First-principles data

formula & system & functional & remark & log10 k at 100 °C (high-pressure limit, k in cm³ molecule⁻¹ s⁻¹) & log10 k at 200 °C (high-pressure limit, k in cm³ molecule⁻¹ s⁻¹) & log10 k at 300 °C (high-pressure limit, k in cm³ molecule⁻¹ s⁻¹) & log10 k at 400 °C (high-pressure limit, k in cm³ molecule⁻¹ s⁻¹) \\
\hline
gas-phase ligand exchange Cu(iPr-amd) + SiH2Cl2 → CuH + SiHCl2N(C(CH3)(NCH(CH3)2))(CH(CH3)2) & iPr-amd: N,N'-diisopropylacetamidinate & transition-state theory with Eckart tunneling on PBE0-D3(BJ)//ωB97X-D3(BJ) & not checked against measurements; overstated, as the saddle lies below the reactants & -14.2 & -14.6 & -14.8 & -15.0 \\
Ru(cymene)(chd) + CH3 → Ru(cyclo[C(C(CH3)2)CHCHC(CH3)CHCH])(chd) + CH4 in the gas phase & chd: 1,3-cyclohexadiene, cymene: p-cymene & transition-state theory with Eckart tunneling on PW6B95-D3(BJ)//ωB97X-D3(BJ) & not checked against measurements & -15.8 & -15.4 & -15.0 & -14.7 \\
gas-phase proton-transfer ligand exchange between MoO2F2 and CH3CH(CH3)OH forming MoO2(CH3CH(CH3)O)F + HF & - & transition-state theory with Eckart tunneling on ωB97M-V//ωB97X-D3(BJ) & this method missed its lab check on rates & -15.8 & -15.8 & -15.7 & -15.6 \\
gas-phase reaction between MoO2Br2 and HCOOH yielding the addition product MoO(HCOO)(OH)Br2 & - & transition-state theory with Eckart tunneling on PW6B95-D3(BJ)//ωB97X-D3(BJ) & not checked against measurements; may be far slower at low pressure & -17.7 & -17.2 & -16.8 & -16.4 \\
gas-phase protolysis Ti(N(CH3)2)2Cl2 + CH3OH → Ti(N(CH3)2)2(CH3O)Cl + HCl & - & transition-state theory with Eckart tunneling on PBE0-D3(BJ)//ωB97X-D3(BJ) & the same calculation in ωB97M-V missed its lab check on rates & -16.5 & -16.2 & -15.9 & -15.7 \\
bimolecular gas-phase exchange SiH3I + AlH3 → SiH4 + AlH2I & - & transition-state theory with Eckart tunneling on ωB97M-V//ωB97X-D3(BJ) & not checked against measurements & -14.4 & -14.0 & -13.7 & -13.5 \\
the gas-phase insertion SiH2Cl2 + GeH2 → GeH2ClSiH2Cl & - & transition-state theory with Eckart tunneling on r2SCAN-D4//ωB97X-D3(BJ) & the same calculation in ωB97M-V missed its lab check on rates; may be far slower at low pressure & -12.2 & -12.4 & -12.6 & -12.7 \\
the gas-phase protolysis Rh(MeCp)(chd) + PH3 → Rh(PH2)(chd) + MeCpH & MeCpH: 1-methylcyclopentadiene, chd: 1,3-cyclohexadiene & transition-state theory with Eckart tunneling on PBE0-D3(BJ)//ωB97X-D3(BJ) & the same calculation in ωB97M-V missed its lab check on rates & -29.8 & -25.2 & -22.9 & -21.5 \\
gas-phase protolysis TaH3Cp2 + CH3C(O)OH → TaH2(CH3C(O)O)Cp2 + H2 & - & transition-state theory with Eckart tunneling on PW6B95-D3(BJ)//ωB97X-D3(BJ) & the same calculation in ωB97M-V missed its lab check on rates; part of the path wasn't followed, so the barrier may be higher & -26.4 & -24.0 & -22.4 & -21.2 \\
the gas-phase ligand exchange AlH(CH3)2 + GeH4 → AlH2(CH3) + GeH3CH3 & - & transition-state theory with Eckart tunneling on CCSD(T)//ωB97X-D3(BJ) & not checked against measurements; its basis overbinds saddles with such heavy atoms, so the barrier is probably too low & -30.6 & -27.1 & -24.7 & -23.0 \\
protolytic ligand exchange Nb(N(CH3)2)5 + N2H4 → Nb(N(CH3)2)4(NH2NH) + HN(CH3)2 in the gas phase & - & transition-state theory with Eckart tunneling on ωB97M-V//ωB97X-D3(BJ) & this method missed its lab check on rates & -20.2 & -19.3 & -18.7 & -18.2 \\
gas-phase abstraction Pt(MeCp)(CH3)3 + O → Pt(MeCp)(CH2)(CH3)2 + OH & - & transition-state theory with Eckart tunneling on ωB97M-V//ωB97X-D3(BJ) & not checked against measurements & -12.7 & -12.6 & -12.5 & -12.4 \\
bimolecular gas-phase exchange WH2(O)Cl2 + SiH4 → WH3(O)Cl + SiH3Cl & - & transition-state theory with Eckart tunneling on PBE0-D3(BJ)//ωB97X-D3(BJ) (ωB97X-V for some structures) & not checked against measurements & -23.0 & -21.0 & -19.6 & -18.7 \\
the gas-phase protolysis Sn(CH3)4 + HCOOH → Sn(HCOO)(CH3)3 + CH4 & - & transition-state theory with Eckart tunneling on ωB97M-V//ωB97X-D3(BJ) & this method missed its lab check on rates & -28.3 & -25.4 & -23.4 & -21.9 \\
the gas-phase protolysis Ti(CH3CH(CH3)O)4 + HCOOH → Ti(CH3CH(CH3)O)3(HCOO) + CH3CH(CH3)OH & - & transition-state theory with Eckart tunneling on r2SCAN-D4//ωB97X-D3(BJ) & the same calculation in ωB97M-V missed its lab check on rates; overstated, as the saddle lies below the reactants & -9.5 & -9.4 & -9.5 & -9.9 \\
gas-phase reaction Hf(CH3O)3Cp + SiH(OSiH3)3 → HfH(CH3O)3 + Si(OSiH3)3(cyclo[CHCHCHCHCH]) & second reactant: a molecular model of a hydride; surface modeled: silica & transition-state theory with Eckart tunneling on PBE0-D3(BJ)//ωB97X-D3(BJ) & not checked against measurements; another of the model's groups binds in the highest saddle, which may lie too low & -31.1 & -28.2 & -26.2 & -24.8 \\
gas-phase protolysis Ru(MeCp)2 + CH3OH → Ru(CH3O)(MeCp) + MeCpH & MeCpH: 1-methylcyclopentadiene & transition-state theory with Eckart tunneling on PBE0-D3(BJ)//ωB97X-D3(BJ) & the same calculation in ωB97M-V missed its lab check on rates & -42.8 & -35.5 & -31.4 & -28.7 \\
bimolecular gas-phase exchange RuCl4 + SiH(CH3)3 → RuHCl3 + SiCl(CH3)3 & - & transition-state theory with Eckart tunneling on r2SCAN-D4//ωB97X-D3(BJ) & not checked against measurements; a ground state's spin is unsure & -19.1 & -18.1 & -17.5 & -17.0 \\
the gas-phase protolysis Sn(CH3O)Cl3 + CH3OH → Sn(CH3O)2Cl2 + HCl & - & transition-state theory with Eckart tunneling on CCSD(T)//ωB97X-D3(BJ) & the same calculation in ωB97M-V missed its lab check on rates; its basis overbinds saddles with such heavy atoms, so the barrier is probably too low & -20.7 & -19.4 & -18.6 & -18.0 \\
the gas-phase ligand exchange Co(acac)2 + SiCl4 → Co(acac)Cl + SiCl3OC(CH3)(CHC(CH3)(O)) & acac: acetylacetonate & transition-state theory with Eckart tunneling on r2SCAN-D4//ωB97X-D3(BJ) & not checked against measurements & -20.0 & -19.0 & -18.3 & -17.8 \\
gas-phase ligand exchange Ir(Me-amd)(CO)2 + SiH2Cl2 → IrCl(CO)2 + SiH2ClN(C(CH3)(NCH3))(CH3) & Me-amd: N,N'-dimethylacetamidinate & transition-state theory with Eckart tunneling on PBE0-D3(BJ)//ωB97X-D3(BJ) & not checked against measurements & -22.8 & -21.5 & -20.6 & -19.9 \\
gas-phase protolysis Ru(C2H5)Cp(CO)2 + CH3CH2OH → Ru(CH3CH2O)Cp(CO)2 + C2H6 & - & transition-state theory with Eckart tunneling on r2SCAN-D4//ωB97X-D3(BJ) & the same calculation in ωB97M-V missed its lab check on rates & -39.6 & -34.5 & -31.2 & -28.8 \\
gas-phase protolysis WH2Cp2 + CH3C(O)OH → WH(CH3C(O)O)Cp2 + H2 & - & transition-state theory with Eckart tunneling on PW6B95-D3(BJ)//ωB97X-D3(BJ) & the same calculation in ωB97M-V missed its lab check on rates & -35.9 & -31.3 & -28.3 & -26.2 \\
gas-phase protolysis TaH2(NH2)Cp2 + NH3 → TaH(NH2)2Cp2 + H2 & - & transition-state theory with Eckart tunneling on PW6B95-D3(BJ)//ωB97X-D3(BJ) & the same calculation in ωB97M-V missed its lab check on rates & -31.8 & -27.8 & -25.2 & -23.3 \\
gas-phase abstraction Rh(MeCp)(chd) + OH → Rh(cyclo[CH2CHCHCHCHCH])(MeCp) + H2O & chd: 1,3-cyclohexadiene & transition-state theory with Eckart tunneling on PBE0-D3(BJ)//ωB97X-D3(BJ) & not checked against measurements; in ωB97M-V at 300 °C it's limited by collisions, so only an upper bound; part of the path wasn't followed, so the barrier may be higher; overstated, as the saddle lies below the reactants & -9.3 & -9.2 & -9.2 & -9.2 \\
the gas-phase ligand exchange SiH2F2 + BH3 → SiH3F + BH2F & - & transition-state theory with Eckart tunneling on ωB97M-V//ωB97X-D3(BJ) & not checked against measurements & -20.2 & -18.7 & -17.7 & -17.0 \\
bimolecular gas-phase exchange SiHCl3 + SnCl4 → SiCl4 + SnHCl3 & - & transition-state theory with Eckart tunneling on PW6B95-D3(BJ)//ωB97X-D3(BJ) & not checked against measurements & -34.5 & -30.4 & -27.7 & -25.8 \\
bimolecular gas-phase exchange TiH2F2 + SiH4 → TiH3F + SiH3F & - & transition-state theory with Eckart tunneling on CCSD(T)//ωB97X-D3(BJ) & not checked against measurements; its basis overbinds saddles with such heavy atoms, so the barrier is probably too low & -24.4 & -21.6 & -20.0 & -18.8 \\
the gas-phase protolysis SiF2(NH2)2 + NH3 → SiF(NH2)3 + HF & - & transition-state theory with Eckart tunneling on ωB97M-V//ωB97X-D3(BJ) & this method missed its lab check on rates & -25.8 & -23.4 & -21.8 & -20.6 \\
gas-phase reaction SiCl(CH3)3 + HI → SiClI(CH3)2 + CH4 & - & transition-state theory with Eckart tunneling on PBE0-D3(BJ)//ωB97X-D3(BJ) & the same calculation in ωB97M-V missed its lab check on rates & -31.9 & -28.0 & -25.4 & -23.6 \\
the gas-phase protolysis Ir(hfac)(CO)2 + N2H4 → Ir(NH2NH)(CO)2 + Hhfac & Hhfac: hexafluoroacetylacetone (enol), hfac: hexafluoroacetylacetonate & transition-state theory with Eckart tunneling on ωB97M-V//ωB97X-D3(BJ) & this method missed its lab check on rates & -21.6 & -20.2 & -19.3 & -18.6 \\
bimolecular gas-phase exchange Sn(CH3)4 + Si2H6 → SnH(CH3)3 + CH3SiH2SiH3 & - & transition-state theory with Eckart tunneling on PBE0-D3(BJ)//ωB97X-D3(BJ) & not checked against measurements & -46.5 & -39.6 & -35.2 & -32.0 \\